A neutral Hf vacancy (next to 4 S and 2 Se) in a sheet of HfSSe (27-atom cell) was studied in PBEsol (remark: doubtful), where its ionization energy equals 6.24 eV. A freestanding sheet of BN was studied in PBE, where its ionization energy equals 5.82 eV. Within r²SCAN+rVV10, the (11-20) surface of In2PSb in P3m1 (8.7 Å film) is found to have an ionization energy of 5.17 eV. Within PBEsol, the (11-20) surface of MoSi3C4 in P3m1 (6.2 Å film) is found to have an ionization energy of 4.98 eV. Within HSE06, wurtzite GaSb (112̄0) (10.8 Å film) is found to have an ionization energy of 5.03 eV. When GaSb (F-43m) is measured, the ionisation energy is 4.91 eV. Within PBE, alpha-PbO2-type SnO₂ (100) in Pbcn (9.6 Å film) is found to have an ionization energy of 7.90 eV. Experimentally, SnO2 (P42/mnm) has an ionisation energy of 7.9 eV (valence band maximum relative to vacuum). A freestanding sheet of tungsten molybdenum selenide (WMoSe₄) in Pmma (1 layer) was studied in optB88-vdW, where its ionization energy equals 5.32 eV. rock salt LiCl (110) in Fm3̄m (7.2 Å film) was studied in MS2, where its ionization energy equals 7.04 eV. A (112̄0)-oriented surface of cadmium zinc sulfide (CdZn₄S₅) in R3m (7.7 Å film) was studied in PBE, where its ionization energy equals 6.09 eV. Within PBE, a (112̄0)-oriented surface of cadmium zinc selenide (CdZnSe₂) in R3m (6.3 Å film) is found to have an ionization energy of 5.68 eV. Within revTPSS, a sheet of Mg2H2O3 in P-3m1 (1 layer) is found to have an ionization energy of 3.86 eV. rock salt CaSe (110) (4.2 Å film) was studied in revTPSS, where its ionization energy equals 4.90 eV. Within HSE06, the (100) surface of monoclinic AlNbO4 in C2/m (17.5 Å film) is found to have an ionization energy of 8.74 eV. Within LDA, B₂NP (112̄0) in R3m (7.2 Å film) is found to have an ionization energy of 5.22 eV. A freestanding sheet of molybdenum tungsten sulfide (MoWS₄) in C2/m (3 layers) was studied in r2SCAN, where its ionization energy equals 5.41 eV. SiO₂ (100) in Pna2₁ (10.3 Å film) was studied in PBEsol, where its ionization energy equals 7.00 eV. Experiment gives SiO2 (amorphous) an ionisation energy of 9.4 eV. Within PBE, SnGeSi₄ (112̄0) in P3m1 (8.1 Å film, hydrogen-capped) is found to have an ionization energy of 4.69 eV. Ag₂HgSiTe₄ (100) in I4̄2m (15.7 Å film) was studied in rev-vdW-DF2, where its ionization energy equals 5.37 eV. In₃Al₂P₃As₂ (010) in Cm (6.1 Å film) was studied in HSE06@PBE, where its ionization energy equals 5.65 eV. Ba₂PCl (112̄0) in R3̄m (9.1 Å film) was studied in HSE06@PBE, where its ionization energy equals 3.40 eV. A (010)-oriented surface of barium silver titanium sulfide (BaAg₂TiS₄) in I222 (10.5 Å film) was studied in r2SCAN, where its ionization energy equals 5.65 eV. In₂NP (112̄0) in P3m1 (3.8 Å film) was studied in PBEsol, where its ionization energy equals 5.38 eV. A (100)-oriented surface of indium aluminum arsenide (In₂AlAs₃) in I4̄m2 (6.3 Å film) was studied in HSEsol, where its ionization energy equals 5.46 eV. ilmenite-type MgGeO₃ (0001) (9.2 Å film) was studied in r2SCAN, where its ionization energy equals 6.15 eV. Within PBE, SnGeSe₂ (110) in Cmc2₁ (8.3 Å film) is found to have an ionization energy of 4.58 eV. Within PBEsol, Ca₂NI (112̄0) in R3̄m (5.6 Å film) is found to have an ionization energy of 3.21 eV. Within PBEsol, a (112̄0)-oriented surface of aluminum gallium phosphide (AlGaP₂) in P3m1 (5.8 Å film) is found to have an ionization energy of 5.65 eV. Cd₃S₂Te (112̄0) in P3̄m1 (8.0 Å film) was studied in rev-vdW-DF2, where its ionization energy equals 5.16 eV. Within PBEsol, Ba₂Bi₂O₂Se₃ (010) in C2/m (8.3 Å film) is found to have an ionization energy of 4.44 eV. The (110) surface of TiSiO4 in Imm2 (14.6 Å film) was studied in LAK, where its ionization energy equals 6.49 eV. GeSc₂SeTe₃ (010) in Imm2 (8.6 Å film) was studied in HSEsol, where its ionization energy equals 4.67 eV. Within LDA, a (100)-oriented surface of magnesium zinc fluoride (MgZnF₄) in Cmmm (6.5 Å film) is found to have an ionization energy of 9.51 eV.